At the transition-state theory on r²SCAN+rVV10 level, the reaction O-H* + Hf(OiPr)4 → O-Hf(OiPr)3* + iPrOH (Hf(OiPr)4 = tetraisopropoxohafnium) at a full inhibitor layer of (dimethylamino)trimethylsilane (bound by SiMe3(NMe2) + H* → SiC3H9* + C2H7N; 2.8 per nm²) on a-SiO2 with a surface OH coverage of 4.1 per nm² (surface cell area 1.45 nm², p = 10 Pa) (remark: not checked against measurements; one patch of a glass that a learned potential made; the slab has a lower form; with estimated vibrations) shows a log10 of the site-normalized net reaction rate in s⁻¹ at 150 °C, with competing channels neglected of -10.7, a log10 of the site-normalized net reaction rate in s⁻¹ at 250 °C, with competing channels neglected of -9.9 and a log10 of the site-normalized net reaction rate in s⁻¹ at 350 °C, with competing channels neglected of -9.3.